the second transition state in the aqueous cleavage of the Zr-O bond of Zr(OH)2F-OZr(OH)3 (a cluster model of ZrO2) by HF2⁻, 3 further explicit waters, etchant at 1 mol/L, a path on which the metal first binds the new group; at this point: Zr-F forms | ωB97M-V/SMD//B3LYP-D4 | WBI(Zr–F, forming): 0.09